{"formula": "trisilylamine adsorbed on bare monoclinic ZrO2(-111)", "case": "coverage 0.75 per nm², reacted: split into SiH3 (on O) and Si2NH6 (on Zr), 1 Si-N bond opened", "xc": "r2SCAN+rVV10", "remark": "not checked against measurements; other products may be lower", "reactive adsorption energy relative to the gas-phase molecule (negative = exothermic) [eV]": -2.47}
{"formula": "adsorbed HF on clean GaSb(110)", "case": "non-dissociative adsorption, θ = 0.63 nm⁻²", "xc": "ωB97M-V//r2SCAN+rVV10", "remark": "the same calculation in r2SCAN+rVV10 missed its lab check", "Ead (negative values indicate attraction to the surface) [eV]": -0.43}
{"formula": "BP", "sg": "F4̄3m", "case": "sulfur on a phosphorus site at a coherent twin boundary (CTB) on (111), rotational twin, q = +1, referenced to the corresponding bulk site on the polar fault's low-energy side", "xc": "HSE06 on r2SCAN geometries (VASP)", "remark": "not checked against measurements; uncertain by about 0.005 eV from the potential step across the fault", "E_seg (hexagonal stacking, 1.0 Å from the fault midplane toward the cation face) [eV]": 0.056, "relative energy of the site in a cubic-stacked layer 1.6 Å from the fault centre towards the anion-terminated face [eV]": 0.019, "relative energy of the site in a cubic-stacked layer 4.3 Å from the fault centre towards the anion-terminated face [eV]": -0.003}
{"formula": "Cu2O(100) with 5.6 bridging OH per nm² (a model of copper's native oxide)", "case": "reaction C3H9OSi* + H* → C3H10OSi at a full inhibitor layer of (dimethylamino)trimethylsilane (bound by SiMe3(NMe2) + H* → SiC3H9* + C2H7N; 2.8 per nm²), 1.43 nm² cell", "xc": "transition-state theory on r2SCAN+rVV10", "remark": "this method missed its lab check on layers' densities and losses; with estimated vibrations", "−kB d ln k_des/d(1/T) of the gaseous product at 250 °C [eV]": 1.07, "log10 A (s⁻¹) for desorption of the gaseous product at 250 °C": 18.2, "log10(k_des/s⁻¹) of the gaseous product at 250 °C": 7.9}
{"formula": "gaseous Co(O2CH)2⁺", "case": "triplet, cation of: bis(formato)cobalt", "xc": "PBE0-D3(BJ)//ωB97X-D3(BJ)", "ΔEel(triplet → quintet) [eV]": 0.46}
{"formula": "CCHCH₂CCCH₂CHC* → CCHCH₂CCCHCHC* + H* on Rh(211)", "xc": "harmonic transition-state theory on r2SCAN+rVV10//rev-vdW-DF2", "remark": "the same calculation in rev-vdW-DF2 missed its lab check on barriers; the slab's lower magnetic state isn't used", "decadic logarithm of the forward rate coefficient in s⁻¹ at 200 °C": 8.8, "decadic logarithm of the forward rate coefficient in s⁻¹ at 300 °C": 9.6, "decadic logarithm of the forward rate coefficient in s⁻¹ at 400 °C": 10.1, "log10 of the reverse rate constant in s⁻¹ at 300 °C, per site at unit coverages": 3.1}
{"formula": "B1 MgO", "case": "Li_{Mg} defect, most stable configuration of each charge state", "xc": "DFT-HSE06", "remark": "not checked against measurements", "(+1/0) CTL above the VBM [eV]": 0.04, "pressure coefficient of the (+1/0) transition level relative to the valence band maximum [meV/GPa]": -8, "d(EC − ET)/dp, +1/0 level [meV/GPa]": 72}
{"formula": "gas-phase dissociative ionization e⁻ + 4-NCC6H4NH2 → C7H4N⁺ (SMILES N#Cc1cc[c]cc1) + NH2 + 2 e⁻", "case": "parent molecule: 4-aminobenzonitrile", "xc": "PBE0-D3(BJ)//ωB97X-D3(BJ)", "thermodynamic energy threshold E_thr at 0 K [eV]": 13.43}
{"formula": "amorphous Al₂O₃ surface with an OH density of 7.2 nm⁻²", "case": "MoCl5 adsorbed on a full inhibitor layer of benzenethiol (bound by PhSH + OH* → C6H5S* + H2O; 2.7 per nm²), slab cell with a surface area of 1.11 nm²", "xc": "r2SCAN+rVV10", "remark": "not checked against measurements; one patch of a glass that a learned potential made; the slab has a lower form", "energy of molecular adsorption, with negative values meaning bound [eV]": -1.68}
{"formula": "melt-quenched amorphous InGaZnO₄ (quench rate 3 K/ps)", "case": "O atom (bonded to 2 In and 1 Ga; to 2 In and 2 Ga without the defect; 3.84 Å from the defect) at interstitial H (charge -1; as a hydroxyl; nearest metals Ga at 2.4 Å, Ga at 2.4 Å, Zn at 2.5 Å, In at 3.1 Å and In at 3.2 Å)", "xc": "DFT-r2SCAN", "remark": "such values missed their lab check; a learned potential made the glass; metals trap two of the electrons, and in HSE06 such forms are almost never as stable as charge +1; includes a lasting rearrangement of the glass", "¹⁷O quadrupolar coupling constant C_Q [MHz]": -4.45, "quadrupolar asymmetry parameter ηQ": 0.77}
{"formula": "aqueous acid–base equilibrium [WO(C₄H₄O₆)(OH)₂(H₂O)] ⇌ [WO₂(C₄H₄O₆)(OH)]⁻ + H⁺ + H₂O", "case": "ligand, in any protonation state: L-tartrate", "xc": "DLPNO-CCSD(T)/CBS//B3LYP-D4 plus ωB97M-V/SMD solvation with no outer waters and a literature proton hydration energy", "remark": "the same calculation in ωB97M-V/SMD missed its lab check; the method's mean absolute error on like measurements is 4.4 log units", "ionisation constant pKa at 25 °C": -3.0}
{"formula": "RuCp2 adsorbed on fluorinated bixbyite Y2O3(111), with 3.1 bridging F per nm²", "case": "non-dissociative adsorption, θ = 0.52 nm⁻²", "xc": "rev-vdW-DF2//r2SCAN+rVV10", "remark": "not checked against measurements", "Ead (negative values indicate attraction to the surface) [eV]": -0.99}